Task: estimate the r2SCAN result for Sn2Mn3Se2 (R-3m).
Answer: colour parameter L* 74, CIELAB a* 1, CIELAB b* 3 and CIELAB chroma C* 3

Q: What does r2SCAN+U give for CoSrAsO6 (P312)?
A: The mean Bader effective charge QB of Sr is 1.72 e, the mean Bader effective charge QB of Co is 1.79 e, the mean Bader effective charge QB of As is 2.88 e and the mean Bader effective charge QB of O is -1.06 e.

Q: What does r2SCAN+U give for WO5P (P212121)?
A: The formation energy from the elements is -2.33 eV/atom.

Task: estimate the r2SCAN+rVV10 result for SnCuBa2S5 (Cmc21).
Answer: net spin moment 0.00 Bohr magnetons per atom